DFT results

When MoO2Cl2 adsorbed on a full inhibitor layer of pyrrole (bound by pyrrole → C4H4N* + ½ H2; 4.6 per nm²) on clean Mo(110) (in-plane cell area 1.54 nm²) is calculated with transition-state theory on optB88-vdW//r2SCAN+rVV10 (remark: not checked against measurements; the adsorbed precursor is ionized, so this holds only at about one per cell; with estimated vibrations), the Arrhenius activation energy of molecular desorption (400 °C) is 0.73 eV, the log10 of the rate constant of molecular desorption in s⁻¹ (250 °C) is 9.4, the log10 of the rate constant of molecular desorption in s⁻¹ (400 °C) is 11.0 and the log10 of the rate constant of molecular desorption in s⁻¹ (550 °C) is 12.0.

We ran r2SCAN meta-GGA on an O atom (bonded to 3 In and 1 Ga; 2.89 Å from the defect) at interstitial H (charge +1; as a hydroxyl; nearest metals In at 2.6 Å, In at 2.7 Å, In at 2.8 Å, Ga at 2.8 Å and Zn at 2.9 Å) in amorphous InGaZnO4 (cooled at 270 K/ps) (remark: such values missed their lab check; a learned potential made the glass; includes a lasting rearrangement of the glass) and found that its quadrupole coupling C_Q of ¹⁷O is 2.05 MHz and its field-gradient asymmetry η is 0.42.

When an unsupported 8-cation-layer (101) slab cleaved from ferroelectric o-HfO2 (Pca21) (peroxide-type oxygen adsorption on both sides, 1 O per side per 36 Å² cell, polar c-axis) is calculated with HSE06 on r2SCAN+rVV10 geometries (remark: not checked against measurements; it may have no barrier to the lower form; only metastable), the vacuum level at the polarization's positive face minus that at its negative face is -2.29 eV and the change in ionisation energy from the bare film (from the bulk band edge, mean of both faces) is 1.26 eV.

When interstitial Fe (Fe_i) in α-Al2O3 [R-3c, #167] (charge +1, spin 3/2, about Ci symmetry, nucleus: Al with 6 O at 1.84 to 1.97 Å, 3.68 Å from the atom with the most spin, mean of 2 alike) is calculated with DD-PBE0 on HSE06 geometries (remark: the sign means little, as η is near 1), the quadrupole coupling eQVzz/h of ²⁷Al is -2.39 MHz.

When H at the Σ5 (001) twist GB in fcc Cu (best interstitial site found, one segregated atom per 0.64 nm² of boundary plane) is calculated with r2SCAN meta-GGA (remark: this method missed its lab check), the segregation energy from an interstitial site in bulk Cu (negative if bound) is -0.13 eV.

When polar orthorhombic ZrO2 (space group 29) with cation-site Sc at 6.25% and compensating O vacancies on 1.56% of the O sublattice ((001) film, +1% biaxial strain, Zr30Sc2O63 SQS cell, single domain, axis 1 = long axis, axis 3 ∥ P (fluorite reference)) is calculated with DFT-LDA (remark: not checked against measurements), the piezoelectric constant e33 is -1.84 C/m², the piezoelectric constant e31 is -1.35 C/m², the piezoelectric constant e32 is -1.60 C/m², the piezoelectric constant e15 is -0.24 C/m² and the piezoelectric constant e24 is 0.69 C/m².

We ran ωB97M-V with measured sublimation enthalpies on the reaction RuOF4(g) + 4/3 BH3(g) → Ru(s) + 4/3 BF3(g) + H2(g) + H2O(g) (remark: this method missed its lab check) and found that its reaction enthalpy at 298 K is -12.25 eV.

We ran PBEsol + Boltzmann transport with a constant relaxation time on hexagonal Laves phase ReBe2 (r2SCAN lattice parameters and atomic positions) (remark: the same calculation in r2SCAN missed its lab check on Hall coefficients for a constant mean free path) and found that its ordinary weak-field Hall coefficient at 295 K (negative if electron-like) (field along a) is 0.085 ×10⁻¹⁰ m³/C, its ordinary weak-field Hall coefficient at 295 K (negative if electron-like) (field along c) is -2.33 ×10⁻¹⁰ m³/C and its ordinary weak-field Hall coefficient at 295 K (negative if electron-like) (averaged over directions) is -0.719 ×10⁻¹⁰ m³/C.

We ran transition-state theory on optB88-vdW//r2SCAN+rVV10 (no better than guessing on published processes) on the initial uptake of (diisopropylamino)silane after the inhibitor (dimethylamino)trimethylsilane (100 Pa; a full layer wherever it stays) on bare Mo(110) vs. amorphous Si3N4 (4.3 nm⁻² NH2, 4.3 nm⁻² NH) (P_prec = 10 Pa) (remark: r2SCAN+rVV10 missed its lab check on sticking probabilities; first steps on ideal surfaces, not a film's selectivity; one patch of a glass that a learned potential made; the slab has a lower form; this approach missed its lab check on selectivity; uptake on Mo(110) may be too high; uptake on Si3N4 may be too low) and found that its log10 of the uptake rate on Mo(110) over that on Si3N4 (150 °C) is 11.4, its log10 of the uptake rate on Mo(110) over that on Si3N4 (250 °C) is 10.4 and its log10 of the uptake rate on Mo(110) over that on Si3N4 (350 °C) is 9.8.

We ran ωB97M-V/SMD//B3LYP-D4 on the formation of In(OH)2(NH2)(H2O) and InF(OH)2(H2O) from HF and In(OH)2(NHIn(OH)2(H2O))(H2O) in aqueous solution (in pure water, 1 M undissociated molecules, continuum solvation only) (remark: checked against only a few measurements; the continuum hydrates HF too weakly) and found that its Gibbs energy of reaction at 25 °C is -48.1 kJ/mol and its electronic energy of reaction is -21.3 kJ/mol.

We ran HSE06 ΔSCF on r2SCAN+rVV10 geometries on a C atom (in CO2; bonded to 2 O, and to C of the surface) of reacted CO2 (turned into C2H3O2 (with CH3 from the slab, on Si)) on amorphous SiO2 with a surface Si-CH3 density of 4.1 nm⁻² (θ = 0.69 nm⁻²) (remark: not checked against measurements; one small patch, and a learned potential made the glass; other products may be lower) and found that its core-level C 1s binding-energy shift (relative to C bonded to 2 O in gaseous CO2) is -3.66 eV.

When an extra Sr atom in hydrogenated amorphous silicon carbonitride (SiCN:H) with 39% H (charge 0, mean over cells) is calculated with r2SCAN meta-GGA (remark: not checked against measurements; the glass is a bond-switching model; a lower path may be missing), the barrier to migrate 10 Å from its lowest site is 2.63 eV.

When the gas-phase dissociative electron attachment e⁻ + Si(SiMe3)Cl3 → SiCl3⁻ + SiMe3 is calculated with B2GP-PLYP-D3(BJ)//ωB97X-D3(BJ) (remark: not checked against measurements), the thermochemical threshold energy at 0 K is 0.73 eV.

When Zr5Sb3S [P63/mcm, #193] (r2SCAN lattice parameters and atomic positions) is calculated with LAK + Boltzmann transport with a constant mean free path (remark: the same calculation in r2SCAN missed its lab check; so anisotropic that a polycrystal's value can lie far from the mean), the apparent carrier density from the size of the mean Hall coefficient at 295 K is 0.830 ×10²² cm⁻³ and the Hall mobility at 295 K per nm of mean free path is 3.11 cm²/(V s).

When the surface reaction HCOOH_ads → COOH_ads + H_ads on Rh(111) with 6.0 × 10¹⁴ cm⁻² of preadsorbed Cl (slab cell with a surface area of 1.01 nm²) is calculated with harmonic transition-state theory on r2SCAN+rVV10//rev-vdW-DF2 (remark: the same calculation in rev-vdW-DF2 missed its lab check on clean surfaces' barriers; any barrier to entering the layer is left out; the slab's lower magnetic state isn't used), the log10 of the reaction probability per collision from the gas (300 °C, if the layer doesn't block it) is -0.8.

We ran scalar-relativistic r2SCAN on the isolated neutral B–Cd diatomic system (CM-frame energies, classical scattering off the repulsive wall of the lowest electronic state found) (remark: not checked against measurements) and found that its momentum-transfer cross section (at 100 eV) is 2.48 Å², its momentum-transfer cross section (at 300 eV) is 1.42 Å², its momentum-transfer cross section (at 1000 eV) is 0.658 Å² and its momentum-transfer cross section (at 3000 eV) is 0.281 Å².

When the etch step (*Si)3SiF + CF3(g) → (*Si)2SiF(CF3) + *Si• (CF3• breaking the Si-Si back bond) on Si(111) with one F on each top Si atom (1.15 nm² slab cell) is calculated with r2SCAN+rVV10 (remark: its electronic state is in doubt), the zero-point correction to the reaction energy (from the separated reactants to the product) is 0.03 eV.

We ran r2SCAN+rVV10 on an inhibitor layer of isopropanol (bound by iPrOH → C3H7O* + ½ H2) on clean TiN(100) (grafting density 0.6 molecules/nm², 1.78 nm² simulation cell) (remark: its electronic state is in doubt) and found that its fraction of the surface covered by the molecules' van der Waals spheres is 0.14, its diameter of the widest opening is 12.7 Å and its mean height of the molecules' top atoms above the surface is 4.2 Å.

When the reaction AsH2C(CH3)3(g) → AsHC(CH3)3* + H* (dissociative adsorption; AsHC(CH3)3 goes to the Si atom and H to the Ge atom) at the two atoms of one dimer (bare Si and bare Ge) on clean Si(001)-2×1 (2.36 nm² cell) is calculated with RPBE//r2SCAN+rVV10 (remark: r2SCAN+rVV10 missed its lab check on barriers), the activation barrier (from the adsorbed state) is 0.68 eV, the transition-state energy (relative to the separated reactants) is 0.07 eV and the reverse barrier is 1.06 eV.

When an Ag-for-Co substitution (AgCo) in CoSi [P213, #198] is calculated with RPBE + defect scattering theory (remark: not checked against measurements; only the initial slope, as a whole at.% may add far less; may not be converged with the cell's size), the residual resistivity in the dilute limit is 229 μΩ cm per at.%.

When InP [F-43m] (in tension along [211], other stresses relaxed) is calculated with HSE06 on r2SCAN geometries (remark: on a coarse k-mesh that may miss the band edges), the band gap (at r2SCAN's highest stress) is 0.27 eV.

We ran B2GP-PLYP-D3(BJ)//ωB97X-D3(BJ) on the gas-phase dissociative ionization e⁻ + AlH(PH3) → AlH⁺ + PH3 + 2 e⁻ (remark: not checked against measurements) and found that its thermochemical threshold energy at 0 K is 8.36 eV.

We ran ωB97M-V//ωB97X-D3(BJ) on gaseous GaH(NH3) (name: amminehydridogallium) (remark: not checked against measurements; the ion is at best metastable) and found that its anion vertical detachment energy (the anion is in loosely held pieces) is 0.22 eV.

We ran DD-r2SCAN on a Re-for-Si substitution (ReSi) in β-Si3N4 (net magnetization 2 μB (q = +1), 1 μB (q = 0)) (remark: such barriers missed their lab check, and real ones can be far lower) and found that its classical capture barrier from the configuration-coordinate curves (hole capture at charge 0) is 1.80 eV and its Marcus capture barrier (hole capture at charge 0) is 1.66 eV.